crystal; symmetry; method; remark; mixing energy relative to CrMoB and NiMoB in the P4/nbm structure [meV atom⁻¹]
Cr₇NiMo₈B₈; Cm; DFT-HSE06; doubtful: it includes the strain energy of another functional's geometry; 8.701